- bare Ru(0001), band of the symmetric C-H stretch of CH3 bonded to three Ru (one mode per cell) at the reacting site before the step Me* + H* → CH4 (earlier: CH4 dissociates at a bond to H), 1.0 nm² cell: r²SCAN+rVV10 (remark: not checked against measurements) IR intensity per cell with the field normal to the surface 0.0 km/mol